DFT results

Formula, Space group, Case, Theory, Remark, Result, measured
calcium strontium orthosilicate(001) surface, Pnma, -, r²SCAN, -, ionisation energy 4.70 eV, -
NpMo6S8, R-3, -, r²SCAN, the magnetic order is undecided, max. atomic moment 3.64 μ_B; saturation magnetisation μ_0M_s 0.00 T; magnitude of the spin polarisation P at the Fermi energy 0.00 %; energy of the lowest non-ferromagnetic order relative to the ferromagnetic state 0.0 meV per magnetic atom, -
LuPtPb, F4̄3m, -, r²SCAN, -, modulus of rigidity (G) 33 GPa; Young modulus 90 GPa, -
MgWO4, C2/m, -, r²SCAN, -, calculated band-gap energy 4.75 eV, "MgWO4 (wolframite, P2/c): band gap = 4.06 eV (direct, optical absorption)"
Sc₂CI₂, P3̄c1, -, r2SCAN+rVV10, -, ΔHf -1.10 eV/atom, -
Cu₂HgSnSe₃S(100) surface, Cm, -, r²SCAN, -, E_surf 0.39 J m⁻², -
Ni8Ru, I4/mmm, -, r²SCAN, -, bulk modulus B 221 GPa, -
Mg₁₂Zn₇Al₂(0001) surface, P3̄, -, the study of adsorption in HSE06+D4 (starting from r2SCAN's structures), -, chlorine adsorption energy E_ads at the HSE06-D4 level -1.84 eV; HSE06-D4 adsorption energy of OH -1.62 eV; HSE06+D4 adsorption energy difference ΔE_Cl* − ΔE_OH* -0.22 eV, -
zinc metaborate, Pc, -, r2SCAN+rVV10, -, net magnetization 0.00 μB per atom, -
Li₃As₄O₁₂, P1̄, -, r2SCAN+rVV10, -, calculated band-gap energy 0.85 eV, -
AgIr(SO₄)₂, C2/m, -, HSE06, -, calculated Eg^dir 3.64 eV, -
Mg2SnSe4, P2/m, -, r²SCAN, -, cell volume per atom 23.5 Å³ per atom, -
Bi₃Ga₂IrO₉, P3̄, -, HSE06+D3, -, net magnetization 0.00 μB per atom, -
GdBi₁₇Sb₆Se₃₆, Pm, -, r2SCAN+rVV10, -, crystallographic density Dx 6.94 g/cm³; energy above the lowest-energy combination of other phases 30 meV/atom; cohesive energy 3.14 eV/atom, -
Al2Ge2O7, C2/c, (110) surface, r²SCAN, -, E_surf 1.28 J m⁻², -
Co₂Ni₂Cu, I4/mmm, -, r²SCAN, -, net magnetization 0.98 μB per atom, -
NiPd₅Pt₂, P4/mmm, -, r²SCAN, -, crystallographic density Dx 14.00 g/cm³; energy above the lowest-energy combination of other phases 0 meV/atom; cohesive energy 4.62 eV/atom; Fermi-level density of states 1.03 per eV per atom, -
TaNbB₂(100) surface, Amm2, -, PBEsol, -, E_surf 3.70 J m⁻², -
Be₂SeS, P6₃mc, -, HSEsol, -, cell volume per atom 15.4 Å³ per atom, -
zinc orthovanadate, P1̄, -, r²SCAN, -, cell volume per atom 12.3 Å³ per atom, -
strontium sulfate, P2₁/c, -, derived from a search for surface states (r2SCAN), may differ on a face or cut of like energy, surface-to-bulk band gap ratio (semilocal DFT) 94 %, -
CsLiNi₁₂Sb₂O₁₈, P1, -, r2SCAN+U, -, modulus of rigidity (G) 38 GPa; Young modulus 101 GPa, -
Ti₅S₆, P3̄m1, -, r2SCAN+rVV10, -, modulus of rigidity (G) 44 GPa; Young modulus 111 GPa, -
NaTlCu₁₂Al₁₆Th₂O₄₈, F23, -, r²SCAN, -, net magnetization 0.00 μB per atom, -
MgSnO3, R3c, (11-20) surface, r²SCAN, -, E_surf 1.78 J m⁻², -
Na₄Li₂(O₂)(SO₄)₂, I4/mmm, -, HSE06, -, calculated band-gap energy 5.25 eV, -
eulytine-type bismuth germanate, -, -, r2SCAN+rVV10, -, average surface energy of the equilibrium crystal shape 0.94 J m⁻²; Wulff shape flatness 1; elongation ratio of the Wulff shape 1; Wadell sphericity of the Wulff polyhedron 0.91; nanoparticle formation energy (size 5 nm) -1.535 eV/atom, -
GdCo2AsN, Cmcm, -, r²SCAN, the magnetic order is undecided, max. atomic moment 6.92 μ_B; saturation magnetisation μ_0M_s 0.00 T; magnitude of the spin polarisation P at the Fermi energy 0.00 %; energy of the lowest non-ferromagnetic order relative to the ferromagnetic state -32 meV per magnetic atom, -
L10 manganese aluminum(101) surface, -, slab: large, RPBE, -, DFT-RPBE adsorption energy E_ads of H -0.50 eV; DFT-RPBE adsorption energy E_ads of N -0.48 eV; RPBE adsorption energy difference E_ads(H) − E_ads(N) -0.02 eV, -
spinel CoIn₂S₄, -, -, r2SCAN+rVV10, -, crystallographic density Dx 4.73 g/cm³; energy above the lowest-energy combination of other phases 11 meV/atom; cohesive energy 3.91 eV/atom, "density = 4.62 g/cm³ (spinel, 298 K)"
Pu₄Tc₇Ge₆, Im3̄m, -, PBEsol, -, crystallographic density Dx 12.41 g/cm³; Fermi-level density of states 0.79 per eV per atom, -
AgNb₂O₆, Pbcn, -, r²SCAN, -, crystallographic density Dx 5.81 g/cm³; energy above the lowest-energy combination of other phases 29 meV/atom; cohesive energy 5.90 eV/atom, -